First-principles data

Q: What does r2SCAN meta-GGA give for monoclinic Mo2BaTeO9?
A: The rms displacement at 298 K (Te, a) is 0.084 Å, the rms displacement at 298 K (Te, b) is 0.088 Å, the rms displacement at 298 K (Te, c) is 0.090 Å, the rms displacement at 298 K (O, a) is 0.118 Å, the rms displacement at 298 K (O, b) is 0.110 Å and the rms displacement at 298 K (O, c) is 0.106 Å.

Q: What does r2SCAN meta-GGA give for BaBe2Si2O7 (space group Pmn21)?
A: The percent change of axes for 1 percent of volume (a) is 0.37, the percent change of axes for 1 percent of volume (b) is 0.29 and the percent change of axes for 1 percent of volume (c) is 0.34.